- CaPdNiAl₅ in Imm2: PBEsol atomic volume 17.2 Å³ per atom
- PtInGa in F-43m: r2SCAN atomic volume 19.8 Å³ per atom
- Nb₆Mo₅Al in Immm: PBEsol atomic volume 16.3 Å³ per atom
- MoNi2 in Cmcm: SevenNet-0 (machine-learned potential) atomic volume 12.4 Å³ per atom